Relaxed structures from a DFT study of interstitial H near the interface of pseudomorphic Ge on Si(001)

They can include metastable forms and reference structures, such as a clean host or a free molecule. Learned potentials proposed many of the starting structures, and made any amorphous part.

A periodic cell (Ge120HSi120, charge +1), relaxed in r2SCAN:
241
Lattice="12.174 0 0 0 12.174 0 0 0 33.8162" pbc="T T T"
Ge 7.908 0.608 0.723
Ge 11.56 1.825 0.723
Ge 3.038 3.042 0.723
Ge 6.691 4.26 0.723
Ge 10.342 5.478 0.723
Ge 1.821 6.695 0.723
Ge 5.473 7.912 0.723
Ge 9.126 9.13 0.723
Ge 0.603 10.347 0.723
Ge 4.256 11.564 0.723
Ge 12.171 0 2.184
Ge 3.649 1.217 2.184
Ge 7.302 2.435 2.184
Ge 10.954 3.652 2.184
Ge 2.432 4.869 2.184
Ge 6.084 6.087 2.184
Ge 9.736 7.305 2.184
Ge 1.214 8.522 2.184
Ge 4.867 9.739 2.184
Ge 8.519 10.957 2.184
Ge 1.824 0.609 3.639
Ge 5.476 1.826 3.638
Ge 9.128 3.044 3.638
Ge 0.606 4.261 3.638
Ge 4.258 5.478 3.638
Ge 7.911 6.696 3.638
Ge 11.563 7.913 3.638
Ge 3.041 9.131 3.639
Ge 6.693 10.348 3.638
Ge 10.345 11.565 3.638
Ge 6.087 0.001 5.095
Ge 9.739 1.218 5.096
Ge 1.217 2.435 5.096
Ge 4.869 3.653 5.096
Ge 8.521 4.87 5.095
Ge 0 6.087 5.095
Ge 3.652 7.305 5.096
Ge 7.304 8.523 5.095
Ge 10.956 9.74 5.095
Ge 2.434 10.957 5.096
Ge 7.914 0.61 6.551
Ge 11.565 1.827 6.552
Ge 3.043 3.044 6.552
Ge 6.696 4.262 6.551
Ge 10.349 5.478 6.551
Ge 1.826 6.697 6.552
Ge 5.479 7.914 6.551
Ge 9.131 9.131 6.551
Ge 0.609 10.349 6.552
Ge 4.261 11.568 6.551
Ge 0.002 0.001 8.01
Ge 3.654 1.219 8.01
Ge 7.307 2.437 8.009
Ge 10.958 3.654 8.01
Ge 2.437 4.871 8.009
Ge 6.088 6.089 8.008
Ge 9.742 7.305 8.008
Ge 1.219 8.523 8.009
Ge 4.873 9.742 8.008
Ge 8.525 10.958 8.008
Ge 1.829 0.611 9.466
Ge 5.481 1.829 9.465
Ge 9.133 3.046 9.467
Ge 0.611 4.263 9.466
Ge 4.263 5.481 9.465
Ge 7.917 6.695 9.463
Ge 11.567 7.914 9.466
Ge 3.047 9.135 9.463
Ge 6.7 10.349 9.464
Ge 10.35 11.567 9.466
Ge 6.093 0.003 10.921
Ge 9.743 1.22 10.924
Ge 1.222 2.438 10.923
Ge 4.876 3.656 10.923
Ge 8.525 4.872 10.925
Ge 0.002 6.088 10.924
Ge 3.658 7.311 10.92
Ge 7.313 8.522 10.919
Ge 10.961 9.741 10.923
Ge 2.44 10.958 10.924
Ge 7.917 0.612 12.38
Ge 11.569 1.831 12.379
Ge 3.049 3.049 12.377
Ge 6.7 4.264 12.383
Ge 10.35 5.48 12.382
Ge 1.83 6.705 12.374
Ge 5.489 7.911 12.374
Ge 9.136 9.131 12.379
Ge 0.614 10.349 12.379
Ge 4.269 11.567 12.377
Ge 0.007 0.004 13.833
Ge 3.665 1.222 13.832
Ge 7.309 2.437 13.84
Ge 10.959 3.654 13.841
Ge 2.449 4.882 13.828
Ge 6.093 6.091 13.842
Ge 9.742 7.307 13.841
Ge 1.219 8.524 13.841
Ge 4.888 9.739 13.829
Ge 8.524 10.957 13.835
Ge 1.836 0.614 15.281
Ge 5.484 1.83 15.298
Ge 9.132 3.048 15.299
Ge 0.617 4.288 15.276
Ge 4.266 5.483 15.297
Ge 7.919 6.697 15.299
Ge 11.567 7.912 15.3
Ge 3.066 9.117 15.276
Ge 6.705 10.347 15.296
Ge 10.354 11.568 15.284
Ge 1.256 2.466 16.723
Ge 2.482 10.958 16.723
Ge 6.1 0.002 16.756
Ge 9.74 1.21 16.752
Ge 4.881 3.659 16.759
Ge 8.525 4.872 16.765
Ge 0.003 6.09 16.767
Ge 3.657 7.305 16.765
Ge 7.306 8.522 16.762
Ge 10.949 9.747 16.753
Si 11.577 1.895 18.104
Si 0.657 10.301 18.105
Si 7.916 0.623 18.172
Si 3.057 3.058 18.165
Si 6.7 4.268 18.169
Si 10.349 5.477 18.169
Si 1.828 6.697 18.169
Si 5.481 7.911 18.17
Si 9.136 9.118 18.172
Si 4.278 11.566 18.166
Si 0.316 0.106 19.287
Si 3.698 1.235 19.512
Si 7.308 2.444 19.527
Si 10.966 3.66 19.538
Si 2.44 4.875 19.528
Si 6.084 6.087 19.53
Si 9.729 7.294 19.532
Si 1.216 8.517 19.537
Si 4.846 9.729 19.524
Si 8.438 10.928 19.508
H 11.255 11.867 20.204
Si 1.902 0.636 20.915
Si 5.497 1.837 20.9
Si 9.128 3.05 20.886
Si 0.615 4.271 20.892
Si 4.26 5.479 20.894
Si 7.904 6.691 20.896
Si 11.553 7.904 20.885
Si 3.035 9.121 20.897
Si 6.645 10.33 20.911
Si 10.034 11.461 21.127
Si 6.068 0 22.263
Si 9.691 1.264 22.319
Si 1.209 2.447 22.257
Si 4.863 3.655 22.259
Si 8.516 4.868 22.26
Si 12.169 6.088 22.26
Si 3.645 7.298 22.26
Si 7.288 8.508 22.264
Si 10.944 9.673 22.32
Si 2.429 10.944 22.257
Si 11.568 1.82 23.63
Si 3.037 3.043 23.622
Si 6.687 4.26 23.622
Si 10.341 5.475 23.619
Si 1.819 6.695 23.621
Si 5.464 7.907 23.626
Si 0.604 10.355 23.631
Si 4.246 11.564 23.627
Si 7.868 0.609 23.658
Si 9.093 9.103 23.657
Si 3.639 1.218 24.986
Si 7.28 2.445 25.003
Si 10.95 3.652 24.983
Si 2.425 4.869 24.983
Si 6.077 6.083 24.986
Si 9.726 7.282 25.003
Si 1.211 8.518 24.983
Si 4.859 9.736 24.984
Si 8.508 10.952 24.998
Si 12.164 12.172 24.995
Si 1.818 0.608 26.349
Si 9.123 3.041 26.345
Si 0.601 4.259 26.344
Si 4.25 5.475 26.344
Si 11.558 7.911 26.345
Si 3.035 9.129 26.345
Si 5.457 1.826 26.355
Si 7.897 6.685 26.355
Si 6.68 10.344 26.352
Si 10.337 11.562 26.351
Si 9.729 1.216 27.707
Si 1.207 2.435 27.707
Si 4.855 3.653 27.711
Si 8.512 4.862 27.711
Si 12.167 6.085 27.704
Si 3.643 7.302 27.704
Si 7.294 8.517 27.709
Si 10.948 9.735 27.707
Si 2.426 10.954 27.706
Si 6.075 12.173 27.709
Si 7.903 0.607 29.065
Si 11.556 1.825 29.065
Si 3.031 3.043 29.069
Si 6.685 4.256 29.068
Si 10.34 5.477 29.065
Si 1.818 6.694 29.064
Si 5.468 7.91 29.066
Si 9.121 9.128 29.065
Si 0.6 10.346 29.065
Si 4.251 11.563 29.067
Si 3.643 1.216 30.425
Si 7.296 2.432 30.426
Si 10.949 3.651 30.424
Si 2.426 4.87 30.426
Si 6.079 6.085 30.424
Si 9.732 7.303 30.424
Si 1.21 8.52 30.423
Si 4.862 9.737 30.425
Si 8.514 10.955 30.423
Si 12.166 12.173 30.424
Si 1.818 0.607 31.784
Si 5.47 1.824 31.785
Si 9.123 3.042 31.784
Si 0.601 4.26 31.785
Si 4.254 5.477 31.784
Si 7.906 6.694 31.783
Si 11.559 7.912 31.783
Si 3.036 9.129 31.784
Si 6.689 10.346 31.783
Si 10.341 11.564 31.783
Si 9.734 1.217 33.137
Si 1.212 2.434 33.138
Si 4.864 3.651 33.138
Si 8.516 4.869 33.138
Si 12.168 6.087 33.138
Si 3.647 7.303 33.138
Si 7.299 8.521 33.138
Si 10.951 9.739 33.137
Si 2.429 10.955 33.138
Si 6.081 12.172 33.138

A periodic cell (Ge120HSi120, net moment 1 μB), relaxed in r2SCAN:
241
Lattice="12.174 0 0 0 12.174 0 0 0 33.8162" pbc="T T T"
Ge 7.906 0.607 0.72
Ge 11.558 1.825 0.722
Ge 3.036 3.042 0.721
Ge 6.689 4.26 0.721
Ge 10.339 5.478 0.722
Ge 1.818 6.694 0.722
Ge 5.471 7.912 0.721
Ge 9.123 9.129 0.72
Ge 0.601 10.347 0.722
Ge 4.253 11.563 0.722
Ge 12.17 0 2.183
Ge 3.648 1.217 2.183
Ge 7.301 2.435 2.182
Ge 10.953 3.652 2.183
Ge 2.431 4.869 2.183
Ge 6.083 6.087 2.183
Ge 9.735 7.305 2.183
Ge 1.213 8.522 2.183
Ge 4.866 9.738 2.184
Ge 8.518 10.957 2.182
Ge 1.823 0.608 3.638
Ge 5.476 1.827 3.637
Ge 9.128 3.043 3.637
Ge 0.607 4.26 3.637
Ge 4.258 5.478 3.638
Ge 7.91 6.696 3.638
Ge 11.563 7.913 3.638
Ge 3.041 9.13 3.638
Ge 6.693 10.348 3.638
Ge 10.345 11.565 3.637
Ge 6.089 0.003 5.094
Ge 9.741 1.219 5.095
Ge 1.218 2.436 5.096
Ge 4.871 3.653 5.096
Ge 8.523 4.871 5.095
Ge 0.003 6.087 5.095
Ge 3.653 7.306 5.096
Ge 7.306 8.523 5.095
Ge 10.958 9.74 5.095
Ge 2.436 10.958 5.096
Ge 7.916 0.61 6.552
Ge 11.567 1.827 6.553
Ge 3.046 3.045 6.553
Ge 6.698 4.262 6.551
Ge 10.352 5.478 6.55
Ge 1.829 6.697 6.553
Ge 5.481 7.915 6.551
Ge 9.133 9.132 6.552
Ge 0.611 10.349 6.553
Ge 4.264 11.569 6.551
Ge 0.006 0.002 8.011
Ge 3.658 1.22 8.011
Ge 7.311 2.438 8.009
Ge 10.962 3.654 8.011
Ge 2.441 4.872 8.011
Ge 6.093 6.09 8.009
Ge 9.749 7.305 8.007
Ge 1.223 8.524 8.011
Ge 4.878 9.745 8.007
Ge 8.529 10.959 8.01
Ge 1.833 0.612 9.469
Ge 5.487 1.83 9.466
Ge 9.137 3.045 9.469
Ge 0.615 4.263 9.467
Ge 4.268 5.482 9.467
Ge 7.924 6.695 9.461
Ge 11.572 7.915 9.468
Ge 3.053 9.139 9.462
Ge 6.705 10.351 9.466
Ge 10.355 11.568 9.469
Ge 6.099 0.005 10.924
Ge 9.749 1.22 10.927
Ge 1.227 2.439 10.927
Ge 4.882 3.657 10.925
Ge 8.53 4.873 10.927
Ge 0.008 6.09 10.926
Ge 3.667 7.316 10.918
Ge 7.324 8.522 10.917
Ge 10.967 9.742 10.927
Ge 2.446 10.96 10.926
Ge 7.923 0.612 12.385
Ge 11.575 1.833 12.383
Ge 3.056 3.048 12.38
Ge 6.706 4.263 12.387
Ge 10.355 5.483 12.384
Ge 1.84 6.712 12.37
Ge 5.503 7.91 12.37
Ge 9.143 9.133 12.384
Ge 0.621 10.352 12.383
Ge 4.275 11.569 12.381
Ge 0.015 0.007 13.838
Ge 3.668 1.222 13.838
Ge 7.317 2.437 13.846
Ge 10.966 3.658 13.843
Ge 2.458 4.891 13.821
Ge 6.101 6.092 13.845
Ge 9.751 7.309 13.846
Ge 1.229 8.526 13.841
Ge 4.904 9.736 13.822
Ge 8.534 10.96 13.844
Ge 1.843 0.616 15.291
Ge 5.491 1.828 15.303
Ge 9.142 3.046 15.305
Ge 0.632 4.295 15.267
Ge 4.272 5.483 15.298
Ge 7.926 6.7 15.304
Ge 11.576 7.919 15.303
Ge 3.083 9.119 15.266
Ge 6.711 10.35 15.302
Ge 10.363 11.57 15.294
Ge 1.258 2.478 16.72
Ge 2.49 10.947 16.718
Ge 6.105 0.002 16.767
Ge 9.753 1.214 16.765
Ge 4.885 3.659 16.763
Ge 8.532 4.872 16.768
Ge 0.008 6.091 16.766
Ge 3.661 7.307 16.763
Ge 7.313 8.525 16.77
Ge 10.961 9.749 16.765
Si 11.601 1.893 18.103
Si 0.675 10.314 18.102
Si 7.928 0.616 18.177
Si 3.06 3.055 18.168
Si 6.706 4.266 18.172
Si 10.356 5.479 18.172
Si 1.832 6.701 18.17
Si 5.481 7.914 18.172
Si 9.14 9.129 18.178
Si 4.275 11.567 18.169
Si 0.342 0.112 19.268
Si 3.7 1.236 19.52
Si 7.324 2.444 19.53
Si 10.972 3.655 19.533
Si 2.442 4.875 19.526
Si 6.085 6.087 19.53
Si 9.73 7.298 19.532
Si 1.208 8.52 19.532
Si 4.837 9.728 19.527
Si 8.438 10.928 19.527
H 11.257 11.869 20.207
Si 1.905 0.637 20.899
Si 5.508 1.837 20.897
Si 9.14 3.047 20.89
Si 0.617 4.268 20.892
Si 4.26 5.48 20.894
Si 7.905 6.691 20.898
Si 11.551 7.91 20.889
Si 3.023 9.123 20.894
Si 6.643 10.329 20.905
Si 10.006 11.455 21.156
Si 6.073 0 22.26
Si 9.678 1.255 22.324
Si 1.208 2.438 22.253
Si 4.865 3.652 22.256
Si 8.514 4.865 22.258
Si 12.165 6.087 22.256
Si 3.64 7.301 22.258
Si 7.288 8.511 22.262
Si 10.925 9.674 22.323
Si 2.421 10.95 22.253
Si 11.56 1.82 23.622
Si 3.034 3.042 23.616
Si 6.685 4.259 23.622
Si 10.338 5.474 23.619
Si 1.814 6.695 23.618
Si 5.463 7.907 23.622
Si 0.596 10.351 23.621
Si 4.243 11.565 23.619
Si 7.865 0.616 23.66
Si 9.094 9.096 23.658
Si 3.634 1.216 24.98
Si 7.265 2.443 25.01
Si 10.942 3.648 24.98
Si 2.42 4.867 24.978
Si 6.072 6.081 24.984
Si 9.714 7.276 25.008
Si 1.203 8.52 24.979
Si 4.856 9.738 24.979
Si 8.503 10.951 24.991
Si 12.157 12.17 24.986
Si 1.811 0.607 26.342
Si 9.113 3.04 26.344
Si 0.594 4.258 26.34
Si 4.245 5.474 26.342
Si 11.55 7.908 26.343
Si 3.029 9.129 26.34
Si 6.678 10.344 26.348
Si 10.331 11.56 26.346
Si 5.445 1.829 26.359
Si 7.889 6.678 26.361
Si 9.723 1.214 27.703
Si 1.201 2.433 27.702
Si 4.844 3.653 27.713
Si 8.503 4.856 27.713
Si 12.162 6.083 27.701
Si 3.638 7.302 27.7
Si 7.289 8.517 27.706
Si 10.943 9.735 27.702
Si 2.421 10.954 27.701
Si 6.069 12.172 27.706
Si 7.898 0.605 29.061
Si 11.55 1.824 29.061
Si 3.022 3.043 29.069
Si 6.677 4.252 29.069
Si 10.335 5.475 29.061
Si 1.813 6.693 29.061
Si 5.463 7.909 29.063
Si 9.117 9.127 29.061
Si 0.596 10.345 29.06
Si 4.245 11.562 29.064
Si 3.638 1.215 30.423
Si 7.29 2.428 30.426
Si 10.945 3.65 30.422
Si 2.419 4.87 30.426
Si 6.074 6.083 30.423
Si 9.728 7.302 30.421
Si 1.206 8.52 30.42
Si 4.857 9.736 30.422
Si 8.51 10.954 30.421
Si 12.162 12.172 30.42
Si 1.814 0.606 31.782
Si 5.465 1.821 31.784
Si 9.119 3.041 31.782
Si 0.595 4.26 31.784
Si 4.249 5.476 31.783
Si 7.902 6.693 31.781
Si 11.555 7.911 31.78
Si 3.032 9.128 31.782
Si 6.685 10.345 31.781
Si 10.337 11.563 31.78
Si 9.731 1.216 33.135
Si 1.208 2.434 33.136
Si 4.861 3.65 33.136
Si 8.513 4.868 33.135
Si 12.164 6.087 33.137
Si 3.643 7.303 33.137
Si 7.296 8.52 33.135
Si 10.949 9.738 33.135
Si 2.426 10.955 33.136
Si 6.078 12.17 33.137

A periodic cell (Ge120HSi120, net moment 1 μB), relaxed in r2SCAN:
241
Lattice="12.174 0 0 0 12.174 0 0 0 33.8162" pbc="T T T"
Ge 7.912 0.609 0.715
Ge 11.564 1.827 0.716
Ge 3.042 3.043 0.716
Ge 6.694 4.261 0.716
Ge 10.347 5.479 0.715
Ge 1.825 6.696 0.716
Ge 5.476 7.913 0.715
Ge 9.13 9.131 0.716
Ge 0.607 10.348 0.715
Ge 4.259 11.565 0.715
Ge 12.172 0.001 2.178
Ge 3.65 1.218 2.178
Ge 7.303 2.435 2.178
Ge 10.954 3.653 2.179
Ge 2.433 4.87 2.179
Ge 6.085 6.088 2.179
Ge 9.737 7.306 2.179
Ge 1.215 8.523 2.179
Ge 4.867 9.74 2.178
Ge 8.52 10.958 2.179
Ge 1.823 0.611 3.634
Ge 5.476 1.828 3.633
Ge 9.128 3.046 3.634
Ge 0.606 4.264 3.634
Ge 4.258 5.481 3.634
Ge 7.911 6.699 3.634
Ge 11.563 7.916 3.635
Ge 3.041 9.133 3.634
Ge 6.693 10.35 3.633
Ge 10.346 11.568 3.634
Ge 6.083 0.003 5.094
Ge 9.736 1.221 5.095
Ge 1.213 2.438 5.094
Ge 4.867 3.655 5.094
Ge 8.519 4.873 5.094
Ge 12.172 6.09 5.095
Ge 3.649 7.308 5.095
Ge 7.302 8.526 5.095
Ge 10.953 9.743 5.096
Ge 2.431 10.96 5.095
Ge 3.04 3.048 6.55
Ge 7.91 0.611 6.55
Ge 11.562 1.831 6.552
Ge 6.692 4.265 6.551
Ge 10.345 5.482 6.551
Ge 1.823 6.701 6.552
Ge 5.476 7.918 6.55
Ge 9.128 9.135 6.553
Ge 0.606 10.352 6.552
Ge 4.257 11.57 6.551
Ge 12.17 0.006 8.015
Ge 3.647 1.223 8.014
Ge 7.3 2.438 8.012
Ge 10.952 3.658 8.014
Ge 2.431 4.875 8.012
Ge 6.085 6.093 8.012
Ge 9.738 7.309 8.014
Ge 1.214 8.527 8.015
Ge 4.866 9.744 8.013
Ge 8.519 10.963 8.016
Ge 1.823 0.614 9.472
Ge 5.473 1.832 9.469
Ge 9.124 3.046 9.469
Ge 0.605 4.267 9.469
Ge 4.258 5.486 9.466
Ge 7.912 6.699 9.469
Ge 11.562 7.918 9.472
Ge 3.041 9.137 9.471
Ge 6.692 10.352 9.47
Ge 10.345 11.572 9.473
Ge 6.08 0.007 10.932
Ge 9.737 1.227 10.937
Ge 1.214 2.443 10.935
Ge 4.867 3.663 10.931
Ge 8.513 4.872 10.934
Ge 12.171 6.092 10.934
Ge 3.649 7.311 10.934
Ge 7.305 8.527 10.931
Ge 10.954 9.746 10.937
Ge 2.432 10.963 10.937
Ge 7.905 0.617 12.384
Ge 11.565 1.836 12.393
Ge 3.042 3.057 12.386
Ge 6.687 4.268 12.394
Ge 10.343 5.476 12.385
Ge 1.823 6.704 12.391
Ge 5.48 7.916 12.385
Ge 9.127 9.136 12.391
Ge 0.607 10.352 12.392
Ge 4.258 11.571 12.393
Ge 3.652 1.234 13.849
Ge 9.737 7.301 13.845
Ge 8.513 10.967 13.848
Ge 12.172 0.009 13.854
Ge 7.298 2.441 13.853
Ge 10.959 3.664 13.864
Ge 2.431 4.881 13.861
Ge 6.075 6.096 13.862
Ge 1.214 8.527 13.859
Ge 4.871 9.741 13.85
Ge 1.828 0.628 15.3
Ge 5.475 1.833 15.311
Ge 9.126 3.043 15.305
Ge 0.61 4.28 15.322
Ge 4.249 5.493 15.322
Ge 7.914 6.697 15.303
Ge 11.56 7.899 15.304
Ge 3.052 9.123 15.305
Ge 6.694 10.351 15.308
Ge 10.338 11.576 15.298
Ge 10.944 9.738 16.743
Ge 2.445 10.968 16.745
Ge 6.083 0.003 16.777
Ge 9.74 1.224 16.775
Ge 1.212 2.448 16.78
Ge 4.863 3.662 16.779
Ge 8.518 4.869 16.769
Ge 0.026 6.112 16.811
Ge 3.615 7.31 16.812
Ge 7.309 8.522 16.771
Si 0.594 10.39 18.103
Si 7.914 0.61 18.175
Si 11.56 1.84 18.183
Si 3.035 3.064 18.182
Si 6.695 4.264 18.177
Si 10.344 5.482 18.167
Si 5.48 7.912 18.166
Si 9.134 9.135 18.175
Si 4.256 11.569 18.178
Si 1.79 6.801 18.26
Si 0.004 0.001 19.512
Si 3.648 1.229 19.532
Si 7.304 2.435 19.532
Si 10.95 3.665 19.53
Si 2.415 4.908 19.526
Si 6.074 6.087 19.534
Si 9.713 7.29 19.524
Si 4.898 9.738 19.526
Si 8.53 10.963 19.534
Si 1.128 8.784 19.732
H 0.7 10.047 20.679
Si 1.833 0.585 20.885
Si 5.482 1.817 20.892
Si 9.133 3.037 20.893
Si 0.612 4.245 20.891
Si 4.254 5.462 20.891
Si 7.899 6.688 20.894
Si 11.505 7.856 20.925
Si 3.123 9.121 20.925
Si 6.712 10.346 20.895
Si 10.366 11.549 20.884
Si 9.747 1.204 22.245
Si 1.223 2.415 22.243
Si 4.871 3.641 22.252
Si 8.52 4.862 22.254
Si 12.165 6.052 22.264
Si 3.672 7.28 22.264
Si 7.306 8.517 22.259
Si 10.951 9.717 22.253
Si 2.458 10.943 22.254
Si 6.091 12.168 22.256
Si 7.92 0.603 23.61
Si 11.571 1.815 23.608
Si 3.043 3.034 23.61
Si 6.695 4.255 23.614
Si 10.341 5.462 23.625
Si 1.824 6.691 23.609
Si 5.486 7.905 23.624
Si 9.127 9.133 23.623
Si 0.616 10.331 23.597
Si 4.266 11.571 23.623
Si 3.659 1.219 24.981
Si 7.307 2.429 24.972
Si 10.955 3.636 24.977
Si 2.434 4.864 24.968
Si 6.094 6.081 24.981
Si 9.736 7.3 24.974
Si 1.218 8.517 24.972
Si 4.872 9.738 24.976
Si 8.514 10.953 24.981
Si 0.005 12.157 24.964
Si 1.827 0.602 26.329
Si 5.483 1.827 26.338
Si 9.131 3.033 26.337
Si 0.61 4.254 26.331
Si 4.261 5.473 26.332
Si 7.919 6.688 26.34
Si 11.566 7.906 26.331
Si 3.045 9.125 26.331
Si 6.693 10.345 26.341
Si 10.35 11.559 26.329
Si 9.74 1.207 27.695
Si 1.218 2.428 27.691
Si 4.872 3.651 27.697
Si 8.525 4.861 27.697
Si 0.001 6.081 27.691
Si 3.653 7.3 27.691
Si 7.306 8.517 27.696
Si 10.957 9.733 27.691
Si 2.435 10.952 27.691
Si 6.085 12.171 27.698
Si 7.913 0.603 29.055
Si 11.566 1.822 29.052
Si 3.043 3.039 29.052
Si 6.697 4.259 29.057
Si 10.351 5.473 29.054
Si 1.826 6.692 29.051
Si 5.478 7.909 29.053
Si 9.132 9.127 29.054
Si 0.608 10.344 29.051
Si 4.258 11.563 29.055
Si 3.651 1.215 30.414
Si 7.304 2.431 30.414
Si 10.958 3.648 30.414
Si 2.435 4.866 30.412
Si 6.088 6.085 30.415
Si 9.74 7.301 30.413
Si 1.217 8.518 30.411
Si 4.869 9.736 30.413
Si 8.521 10.952 30.415
Si 0 12.17 30.412
Si 1.825 0.607 31.774
Si 5.478 1.824 31.774
Si 9.13 3.042 31.774
Si 0.609 4.259 31.774
Si 4.26 5.476 31.774
Si 7.914 6.695 31.775
Si 11.566 7.911 31.774
Si 3.042 9.128 31.773
Si 6.695 10.345 31.774
Si 10.348 11.564 31.774
Si 9.738 1.216 33.129
Si 1.216 2.433 33.13
Si 4.869 3.651 33.129
Si 8.521 4.869 33.129
Si -0.001 6.086 33.129
Si 3.651 7.303 33.129
Si 7.304 8.521 33.13
Si 10.956 9.738 33.129
Si 2.434 10.955 33.129
Si 6.086 12.172 33.129
